Formula; Space group; System; Functional; Remark; Result; expt.
CuPt-ordered In2PAs; R3m; (11-20) surface, 6.3 Å film; LDA; -; electron affinity (EA) 4.67 eV; -
ordered Ga₀.₅Al₀.₅As(112̄0) surface; #156; 8.0 Å film; SevenNet-l3i5+D3(BJ) (machine-learned potential); -; E_surf 0.82 J/m²; -
diamond-cubic germanium(001) surface; #227; 13.0 Å film, hydrogen-capped; r2SCAN; -; ionization potential 4.80 eV; -
hexagonal close-packed titanium(0001) surface; -; 13.7 Å film; PBE; -; workfunction 4.43 eV; work function = 4.45 eV (hcp, (0001) face)
nickel germanide; -; (100) thin film, about 8 Å thick, with Si for the outermost Ge; r2SCAN; -; electronic density of states near the Fermi level (within about 0.2 eV) 0.469 states/eV per atom; -
TaWS4; Cm; sheet, 2 layers; PBE+D3(BJ); -; workfunction 5.84 eV; -
ordered Hf₀.₅Ti₀.₅GeTe₄; -; freestanding sheet; PBEsol0; -; electron affinity (EA) 3.70 eV; -
SrCaSi; Pnma; (001) surface, 9.0 Å film; PBE; doubtful: it includes the strain energy of another functional's geometry; E_surf 0.74 J/m²; -
ordered Hf₀.₅Zr₀.₂₅Ti₀.₂₅N(010) surface; #12; 6.3 Å film; r2SCAN; -; workfunction 3.24 eV; -
Hg2STe; R3m; Sb substituting for Te, 1 in 7; PBEsol; -; substitution energy E_sub 0.76 eV; -
ordered Si₀.₅Ge₂.₅N₄; #6; antimony substitutional on germanium (site 2 of 5), 20% Sb; PBEsol+D3(BJ); -; "total magnetic moment per cell 0.954 Bohr magnetons; maximum spin magnetic moment on a single atom 0.394 Bohr magnetons"; -
tetragonal hafnium oxide(100) surface; -; 3.6 Å film; PW91; -; calculated band-gap energy 3.85 eV; bulk HfO2 (monoclinic, P21/c): band gap = 5.8 eV
Ge₂Si₃C₃Sn₂; #156; neutral antisite silicon on the carbon sublattice (site 2 of 3), 30-atom cell; r2SCAN; -; electronic density of states near the Fermi level (within about 0.4 eV) 0.070 states/eV per atom; -
ordered Hf₀.₂₅Zr₀.₇₅O₂; #38; neutral missing oxygen atom (site 1 of 6), 24-atom cell, from the pure elements; MACE-MPA-0 (machine-learned potential); -; formation energy E_f 6.02 eV; -
tetragonal silver gallium sulfide; -; -; LDA; -; calculated band-gap energy 0.85 eV; band gap = 2.6 eV (chalcopyrite, direct, approximate)
2H-WTe2; P63/mmc; sheet, 1 layer; PBE+SOC; -; hole effective mass m_h* harmonically averaged over directions 0.304 m_e; -
ordered FeSe₀.₅Te₀.₅; #59; -; PBEsol; doubtful; spin polarization near E_F -24.87 %; -
Ge₃Si₁₁; #8; neutral missing germanium atom (site 2 of 3), 56-atom cell, Ge-rich; PW91; doubtful: it includes the strain energy of another functional's geometry; formation energy E_f 3.06 eV; -
zirconium trisulfide; -; freestanding sheet; PBEsol; -; electron affinity (EA) 4.94 eV; -
TiNbSi2; Immm; As substituting for Si, under +0.5% of biaxial strain in the (001) plane (on the ordered crystal's own axes), 25% As; PBEsol; -; electronic density of states near the Fermi level (within about 0.4 eV) 0.525 states/eV per atom; -
Si₃C; #166; neutral missing silicon atom (next to 3 C), 32-atom cell; r2SCAN; -; electronic density of states near the Fermi level (within about 0.4 eV) 0.180 states/eV per atom; -
Mg₂Zn₅O₇; #160; indium substitutional on magnesium (site 2 of 2), 1 in 6; PBEsol; -; "unit cell dimension a 3.248 Å; unit cell dimension c 55.32 Å; ⟨d_NN⟩ (dopant site, 4-fold coordination) 2.096 Å; volumetric strain based on volume per atom 1.969 %"; -
Bi₃SbTe₆; #8; freestanding sheet, 2 layers; r²SCAN+D3(BJ); doubtful; electron affinity (EA) 4.36 eV; -
ordered In₀.₅Al₀.₅P₀.₅Sb₀.₅(112̄0) surface; #160; 6.5 Å film; PW91; -; electron affinity (EA) 4.53 eV; -